Simulation summary

Task: estimate the rev-vdW-DF2 result for dissociation of adsorbed Si2H6 into SiH3SiH2* and H* on Si-terminated Mo3Si(110) bearing 3.0 CO per nm² (surface cell area 1.35 nm²) (remark: the saddle has no imaginary mode on a rigid slab).
Answer: breaking Si-H bond distance at the TS 1.96 Å, Q_ads^TS (Bader, net) -0.83 e and zero-point energy contribution to the forward activation barrier -0.05 eV

Task: estimate the rev-vdW-DF2 result for the reaction SiH3OCH3* → SiH2OCH3* + H* on Si-terminated ZrSi2(021) (axes c < a < b).
Answer: breaking Si-H bond distance at the TS 1.70 Å, transition-state imaginary-mode wavenumber with immobile slab atoms, sign dropped 363 cm⁻¹, Q_ads^TS (Bader, net) -0.50 e and zero-point energy contribution to the forward activation barrier -0.05 eV

Task: estimate the rev-vdW-DF2 result for the reaction SiH3Cl* → SiH2Cl* + H* on Si-terminated MnP-type RhSi(011) (axes b < a < c) precovered with 4.4 CH2CHCH2 per nm² (surface cell area 1.58 nm²) (remark: the layer rearranges into a higher form than its reference, and a lower one may exist; DFT didn't follow the whole path).
Answer: breaking Si-H bond distance at the TS 2.79 Å, transition-state imaginary-mode wavenumber with immobile slab atoms, sign dropped 298 cm⁻¹, Q_ads^TS (Bader, net) -0.57 e and zero-point energy contribution to the forward activation barrier -0.09 eV

Task: estimate the rev-vdW-DF2 result for cleavage of SiH3Cl* into SiH2Cl* and H* on CsCl-structured RuSi(110) with Ru/Si termination and 7.2 preadsorbed Cl per nm² (surface cell area 0.97 nm²) (remark: the surface itself rearranges; the layer rearranges into a higher form than its reference, and a lower one may exist).
Answer: breaking Si-H bond distance at the TS 2.56 Å, transition-state imaginary-mode wavenumber with immobile slab atoms, sign dropped 240 cm⁻¹, Q_ads^TS (Bader, net) -0.12 e and zero-point energy contribution to the forward activation barrier -0.05 eV

Q: What does rev-vdW-DF2 give for the reaction SiH4* → SiH3* + H* on Ru(10-15) precovered with 8.9 O per nm² (1.35 nm² cell) (remark: the layer rearranges into a higher form than its reference, and a lower one may exist; the search may have missed a lower arrangement of the layer; the saddle is mainly another motion than the bond's breaking)?
A: The breaking Si-H bond distance at the TS is 1.55 Å, the transition-state imaginary-mode wavenumber with immobile slab atoms, sign dropped is 62 cm⁻¹, the Q_ads^TS (Bader, net) is 0.17 e and the zero-point energy contribution to the forward activation barrier is 0.04 eV.

Task: estimate the rev-vdW-DF2 result for the reaction SiH4* → SiH3* + H* on Si-terminated TaSi2(10-12) precovered with 3.9 N(CH3)2 per nm² (1.53 nm² cell) (remark: the layer rearranges into a higher form than its reference, and a lower one may exist).
Answer: breaking Si-H bond distance at the TS 2.09 Å, transition-state imaginary-mode wavenumber with immobile slab atoms, sign dropped 487 cm⁻¹, Q_ads^TS (Bader, net) -0.67 e and zero-point energy contribution to the forward activation barrier -0.06 eV

Task: estimate the rev-vdW-DF2 result for SiH2I2(ad) → SiHI2(ad) + H(ad) on Co/Si-terminated CoSi(100) precovered with 5.1 × 10¹⁴ I atoms/cm² (surface cell area 1.17 nm²) (remark: the layer rearranges into a higher form than its reference, and a lower one may exist; the search may have missed a lower arrangement of the layer).
Answer: breaking Si-H bond distance at the TS 2.29 Å, transition-state imaginary-mode wavenumber with immobile slab atoms, sign dropped 378 cm⁻¹, Q_ads^TS (Bader, net) -0.12 e and zero-point energy contribution to the forward activation barrier -0.10 eV

Task: estimate the rev-vdW-DF2 result for hydrogen loss from adsorbed SiHCl (SiHCl* → SiCl* + H*) on the Si/Ti-terminated C54-TiSi2(131) slab with bulk axes a < b < c (remark: further bonds break past the saddle).
Answer: breaking Si-H bond distance at the TS 2.22 Å, transition-state imaginary-mode wavenumber with immobile slab atoms, sign dropped 518 cm⁻¹, Q_ads^TS (Bader, net) -0.76 e and zero-point energy contribution to the forward activation barrier -0.06 eV

Q: What does rev-vdW-DF2 give for the surface reaction SiH2F_ads → SiHF_ads + H_ads on CoSi2(110), Co/Si termination?
A: The breaking Si-H bond distance at the TS is 2.27 Å, the transition-state imaginary-mode wavenumber with immobile slab atoms, sign dropped is 410 cm⁻¹, the Q_ads^TS (Bader, net) is 0.02 e and the zero-point energy contribution to the forward activation barrier is -0.07 eV.

Task: estimate the rev-vdW-DF2 result for the reaction [CH3][N]1[SiH2]2[N]([CH3])[C]12[CH3]* → [CH3][N]1[SiH]2[N]([CH3])[C]12[CH3]* + H* on Ni/Si-terminated NiSi(010) (axes b < a < c).
Answer: breaking Si-H bond distance at the TS 2.07 Å, transition-state imaginary-mode wavenumber with immobile slab atoms, sign dropped 401 cm⁻¹, Q_ads^TS (Bader, net) -0.72 e and zero-point energy contribution to the forward activation barrier -0.03 eV

Task: estimate the rev-vdW-DF2 result for dissociation of adsorbed SiH3Cl into SiH2Cl* and H* on Si-terminated NiSi2(111) bearing 7.8 CO per nm² (surface cell area 1.15 nm²) (remark: the layer has a lower arrangement that the search missed; the surface itself rearranges; counts from the reactant's rearranged layer; the layer is metastable).
Answer: breaking Si-H bond distance at the TS 1.82 Å, transition-state imaginary-mode wavenumber with immobile slab atoms, sign dropped 697 cm⁻¹, Q_ads^TS (Bader, net) -0.26 e and zero-point energy contribution to the forward activation barrier -0.09 eV

Task: estimate the rev-vdW-DF2 result for the surface reaction SiH3* → SiH2* + H* over IrSi(011), Si-terminated, axes b < a < c, with a preadsorbed Si density of 15.3 per nm² (surface cell area 1.57 nm²) (remark: the layer is metastable).
Answer: breaking Si-H bond distance at the TS 1.90 Å, transition-state imaginary-mode wavenumber with immobile slab atoms, sign dropped 537 cm⁻¹, Q_ads^TS (Bader, net) -0.32 e and zero-point energy contribution to the forward activation barrier -0.10 eV